DFT results

cubic NF₃ (nitrogen trifluoride) (space group I23, no. 197) / the Bethe-Salpeter equation for an X-ray absorption spectrum (on r2SCAN's bands) / BSE absorption cross-section at the first F K-edge peak: 4.79 Mb